Computed values

* outward diffusion of N at the Si-terminated ZrSi2(021) surface, axes c < a < b, the most weakly bound atom of an adsorbed layer of 4.9 N atoms/nm² (3 per cell), with the others left on the surface, from its most stable site 2.58 to 5.16 Å deep to that up to 2.58 Å deep: rev-vdW-DF2 + harmonic transition-state theory (remark: not checked against measurements; a lower route may have been missed) log10 of the rate constant in s⁻¹ (200 °C) 7.5, log10 of the rate constant in s⁻¹ (300 °C) 8.5, log10 of the rate constant in s⁻¹ (400 °C) 9.2
* monoclinic HfO2 (space group P21/c), F on O's site next to Sr on Hf's site, charge -1, on the O site with 3 Hf at 2.04 to 2.14 Å, atom: Sr with 6 O at 2.27 to 2.44 Å and 1 F at 2.30 Å, part of the defect: r²SCAN Bader charge of Sr (ground state) 1.59 e
* a 4-atom Bi cluster on θ-TaN(0001), with a full layer of NH in the places of the next N, lowest form found, unreacted with the surface: r2SCAN+rVV10 (remark: this method missed its lab check; the intact adatom is only metastable; the program warned about an electronic state; the slab's magnetism may be an artefact; an idealized termination) binding energy per atom against isolated adatoms (positive if bound) 1.71 eV, energy to detach one atom as an isolated adatom 2.89 eV
* SiH2I* on Si-terminated C54-TiSi2(111) precovered by I* at 5.9 nm⁻², periodic surface cell of 1.36 square nanometres: rev-vdW-DF2 (remark: this method missed its lab check on clean surfaces; the layer has a lower arrangement that the search missed) formation energy (against SiH4(g), HI(g) and H2(g)) -0.84 eV, change in adsorption energy from the clean surface (positive if weaker) 0.65 eV
* N3≡Al• dangling bond near the Si3N4/polar Al0.25Ga0.75N interfaces, 0.7 Å into the Al0.25Ga0.75N from interface 1, the metal face, (0001), of Al0.25Ga0.75N against Si3N4, total charge 0, reaction: Al-H → bare Al + H on a nearby anion: r²SCAN (remark: one path at one site in one model; not checked against measurements) forward barrier 2.25 eV, reverse barrier 0.06 eV, reaction energy (final less initial state) 2.19 eV
* NbB2 (space group P6/mmm), Mo migration by the vacancy mechanism, on Nb's site, paired with a vacancy of Nb: RPBE on r2SCAN geometries (remark: not checked against measurements) solute-vacancy binding energy (positive if they attract) 0.06 eV
* non-crystalline HfO2 layer over a non-crystalline InGaZnO4 underlayer, added O atom (bonded to 1 O at 1.46 Å, 1 Hf at 2.10 Å and 1 Zn at 2.18 Å; 0.5 Å into the amorphous HfO2 from the interface) at interstitial O (charge 0; 0.5 Å into the amorphous HfO2 from the interface) in a stack: HSE06 (remark: one small model of the interface) intrinsic-atomic-orbital (IAO) charge of O (ground state) -0.54 e
* WSi2 (space group I4/mmm), unsupported 4.09-nm-thick nanosheet with (110) faces, made, number of atomic layers: 18, T: 300 K, transport axis: [1-10]: PBEsol on rescaled r2SCAN geometries (remark: not checked against measurements) ballistic conductance per width (Fermi level shifted by -0.2 eV) 12.1 G₀/nm, ballistic conductance per width (Fermi level shifted by -0.1 eV) 11.6 G₀/nm, ballistic conductance per width (Fermi level shifted by +0.1 eV) 13.8 G₀/nm, ballistic conductance per width (Fermi level shifted by +0.2 eV) 13.1 G₀/nm
* SiO2 on 4H-SiC(11-20), Si atom (bonded to 3 C at 1.87 to 1.88 Å and 1 Si at 2.17 Å; bonded to the added Si; 1.9 Å into the 4H-SiC from the interface) at Si on C's site (charge 0; 3.7 Å into the 4H-SiC from the interface) in a stack: PBEsol ΔSCF on HSE06 geometries (remark: atoms' shifts narrowly missed their lab check; one small model of the interface; the frozen core made Si's shifts 12% too large in test molecules) core-level Si 2p binding-energy shift (relative to the same atom without the defect) -0.64 eV, initial-state part of the Si 2p shift (relative to the same atom without the defect) -0.47 eV, final-state (screening) part of the Si 2p shift (relative to the same atom without the defect) -0.17 eV
* amorphous In-Zn oxide (In:Zn = 1:5), Zn atom (bonded to 4 O; 2.71 Å from the defect) at interstitial H (charge -1; as H on metal; nearest metals Zn at 1.7 Å, Zn at 1.8 Å, Zn at 2.2 Å, Zn at 2.7 Å and Zn at 2.7 Å): LAK on r2SCAN geometries (remark: such values missed their lab check; a learned potential made the glass; usually not the lowest form at this charge) quadrupole coupling C_Q of ⁶⁷Zn 21.8 MHz
* Si(001)-(2×1)-H surface with the in-plane lattice strained +3.0% from its unstrained value, neutral N atom on Si's site, 2.51 nm² simulation cell: HSE06-D3(BJ)//r2SCAN+rVV10 (remark: r2SCAN+rVV10 missed its lab check) segregation energy from the ninth atomic layer to the top atomic layer, with that site's H gone to the gas as ½ H2 (negative if favourable) -1.24 eV
* one Re adatom on free-standing monolayer 1H-MoS2 with three vacant S columns around one ring: r2SCAN+rVV10 (remark: not checked against measurements; a trap on the path costs more to leave; leaving the opening costs more) barrier to pass through the sheet from where it lands 0.92 eV